DFT results

compound & space group & system & method & remark & λ$_e$-ph & mean free path l$_e$ of conduction electrons at room temperature [nm] \\
\hline
BaSi & Pnma & - & PBEsol & doubtful & 0.166 & 9.839 \\
Al$_3$NiRu$_2$ & Cmmm, No. 65 & on the lattice of Ru2PtAl3 & PBEsol & - & 0.120 & 27.13 \\
Al$_7$Pt & Fm$\bar{3}$m, No. 225 & - & r2SCAN & - & 0.496 & 8.968 \\
Ge$_4$MoV & Cmmm, No. 65 & - & r2SCAN & - & 0.235 & 8.441 \\